{"formula": "Ni3CuS8", "sg": "R-3", "case": "neutral vacant sulfur site (next to 1 Cu, 2 Ni and 1 S), 24-atom simulation cell", "xc": "GGA-PBEsol", "electronic DOS in a window of about ±0.4 eV centered on the Fermi energy [states/eV per atom]": 0.631, "spin polarization around the Fermi energy [%]": -1.79, "net spin magnetisation per cell [Bohr magnetons]": 0.705, "largest local spin magnetic moment μ_spin [Bohr magnetons]": 0.377}
{"formula": "BaLa2Co", "sg": "P-3m1", "xc": "HSE", "remark": "doubtful: it includes the strain energy of another functional's geometry", "formation energy per atom [eV atom⁻¹]": 0.11}
{"formula": "Hg3STe2", "sg": "I-4m2", "case": "(100) surface, 4.5 Å film", "xc": "N12-SX", "computed energy gap [eV]": 1.53}
{"formula": "MgZn7SSe7", "sg": "Cm", "case": "copper-for-zinc substitution (site 5 of 5), Cu doping level: 14.3%", "xc": "B1WC", "remark": "doubtful", "net spin magnetisation per cell [Bohr magnetons]": 0.000, "largest local spin magnetic moment μ_spin [Bohr magnetons]": 0.000}
{"formula": "Sc3Pt2In", "sg": "P4/mmm", "xc": "PET-OMat-S (machine-learned potential)", "cell volume per atom [Å3/atom]": 19.7}
{"formula": "CoV", "sg": "Pm-3m", "case": "(110) surface, 6.1 Å film", "xc": "MEAM (force field)", "E_surf [J/m^2]": 2.35}
{"formula": "Nb3W4", "sg": "R-3m", "case": "(10-11) face, 7.7-Å-thick slab", "xc": "r²SCAN", "average nearest-neighbor distance ⟨dNN⟩ [Å]": 2.610, "height difference between the highest and lowest nuclei in the film [Å]": 6.544, "shortest interatomic distance [Å]": 2.500}
{"formula": "Zn2CrAl3O8", "sg": "R-3m", "case": "neutral chromium on the zinc site, 28-atom simulation cell", "xc": "LDA+U", "computed energy gap between occupied and unoccupied states [eV]": 0.000}
{"formula": "Zr6RuSi2", "sg": "P-62m", "xc": "r²SCAN+SOC", "cell volume per atom [Å3/atom]": 19.7}
{"formula": "two-layer pseudowollastonite (CaSiO3)", "sg": "C2/c", "measured": "formation enthalpy -389.2 kcal/mol (pseudowollastonite, 298 K)", "xc": "MACE-MPA-0 (machine-learned potential)", "formation energy per atom [eV atom⁻¹]": -3.17}
{"formula": "Zn2In2PNO2", "sg": "Pm", "xc": "r²SCAN", "cell volume per atom [Å3/atom]": 15.7}
{"formula": "ZnAlAsSe", "sg": "R3m", "case": "(11-20) face, 8.0-Å-thick slab", "xc": "r²SCAN", "E_surf [J/m^2]": 0.63}